When BiScO3 (C2/c) is calculated with r2SCANh, the static dielectric constant is 30.8.

We ran phonons alone in r2SCAN, at 300 K on AlB2-type VB$_2$ (P6/mmm) (spin-orbit: if heavy) and found that its phonon-limited resistivity at 300 K is 8.04 μΩ cm and its mean free path of electrons at 300 K in r2SCAN, with any correction for spin-orbit coupling is 9.6 nm. Measurements on VB2 (P6/mmm) find a resistivity of 23 μΩ cm (AlB2 type).

We ran DFT-r2SCAN on Cs$_2$AgBiCl$_6$ double perovskite and found that its density is 4.17 g/cm³, its energy above competing phases is -18 meV/atom and its cohesive energy is 3.02 eV/atom.

We ran r2SCAN+rVV10 on the (11-20) surface of Mg4Se3S (R3m) and found that its ionization potential is 6.39 eV.

We ran DFT-r2SCAN on a CaCo$_2$O$_4$(302) slab (Pnma) (no spin) and found that its surface energy is 2.07 J/m².

We ran DFT-r2SCAN on Sc5MgAl4 (P4/mmm) and found that its spin polarisation of the current, negative for the minority spin is 0.00 %, its lowest plasma frequency of any direction is 2.29 eV, its highest plasma frequency of any direction is 3.32 eV, its resistivity times mean free path is 21.7 10⁻¹⁶ Ω m², its resistivity times mean free path, along the best axis is 17.4 10⁻¹⁶ Ω m² and its resistivity times mean free path, along the worst axis is 43.5 10⁻¹⁶ Ω m².

We ran r2SCANh on Cu$_2$InGaS$_4$ (I$\bar{4}$) and found that its static dielectric constant is 9.4.

We ran DFT-r2SCAN on MoN (P6$_3$/mmc) and found that its phonon-limited resistivity at 300 K along the best direction is 14.03 μΩ cm.

When ScHfSn (P63/mmc) is calculated with linear response in PBEsol, the electron-phonon coupling λ is 0.67.

We ran r2SCANh on wollastonite-type CaGeO$_3$ and found that its electronic permittivity is 2.85, its lowest optical vibration at Γ is 64 cm⁻¹ and its highest vibration at Γ, with the longitudinal shift is 977 cm⁻¹.

When ScZr$_7$ (Immm) is calculated with phonons alone in r2SCAN, at 300 K, the mean free path of electrons at 300 K in r2SCAN, with any correction for spin-orbit coupling is 5.2 nm and the phonon-limited resistivity at 300 K is 60.48 μΩ cm.

We ran r2SCAN+U on SrCaCuO3 (Imm2) and found that its net magnetic moment is 0.00 μB per atom.

When Y$_4$ZrN$_5$ (I4/m) is calculated with anisotropic Eliashberg theory in r2SCAN, the superconducting temperature by anisotropic Eliashberg theory in r2SCAN, with any correction for spin-orbit coupling is 0.3 K.

When PbHgSe (Cmme) is calculated with r2SCAN+rVV10, the net magnetic moment is 0.00 μB per atom.

We ran r2SCAN+U on scheelite-type EuMoO$_4$ and found that its shear modulus is 39 GPa and its Young's modulus is 101 GPa.

When W$_3$B$_2$ (Cmmm) (spin-orbit: if heavy) is calculated with the Boltzmann equation for a metal (r2SCAN, scaled by Ziman's formula, with PBEsol's spin-orbit correction), the phonon-limited resistivity at 77 K by Ziman's formula in r2SCAN, with any correction for spin-orbit coupling is 2.31 μΩ cm.

When LaCuOSe (P4/nmm) is calculated with DFT-r2SCAN, the density is 6.81 g/cm³, the energy above competing phases is -41 meV/atom and the cohesive energy is 5.52 eV/atom.

When a cubic NiP$_2$(100) slab (Pa$\bar{3}$) (no spin) is calculated with DFT-r2SCAN, the work function is 4.97 eV.

We ran DFT-r2SCAN on Rh$_4$GeAs$_3$ (Pm) and found that its volume is 15.4 Å³ per atom.

When CuZn2GaTe4 (I-42m) (temperature: 300, mass of: Zn, mass: 112.4) is calculated with Boltzmann equation in r2SCAN+rVV10, with Zn's mass set to 112.4, the mean lattice thermal conductivity at 300 K by the Boltzmann equation in r2SCAN, with one element's mass changed is 9.82 W/(m K), the lattice thermal conductivity in its best direction at 300 K by the Boltzmann equation in r2SCAN, with one element's mass changed is 10.03 W/(m K), the lattice thermal conductivity in its worst direction at 300 K by the Boltzmann equation in r2SCAN, with one element's mass changed is 9.39 W/(m K), the ratio of the best direction's lattice thermal conductivity to the worst's at 300 K by the Boltzmann equation in r2SCAN, with one element's mass changed is 1.07, the mean lattice thermal conductivity with one isotope of each element at 300 K by the Boltzmann equation in r2SCAN, with one element's mass changed is 10.08 W/(m K) and the mean width of the phonons, as a share of their frequency, at 300 K by the Boltzmann equation in r2SCAN, with one element's mass changed is 1.17 %.

When Hf$_5$CuSb$_3$ (P6$_3$/mcm) is calculated with DFT-r2SCAN, the volume is 20.1 Å³ per atom.

We ran r2SCAN+rVV10 on CuGeSiP3 (Cc) and found that its volume is 18.3 Å³ per atom.

When MgNiP2O7 (C2) is calculated with r2SCAN+U (remark: without LO-TO splitting), the highest zone-center phonon frequency is 1144 cm⁻¹.

We ran DFT-PBEsol on LiTi$_4$N$_5$ (I4/m) and found that its shear modulus is 200 GPa and its Young's modulus is 479 GPa.